First-principles data

We ran r2SCAN on monoclinic Sc$_{2}$NbSbO$_{8}$ (space group Cm) and found that its mean distance from the Sc site to its 6 nearest neighbours is 2.122 Å.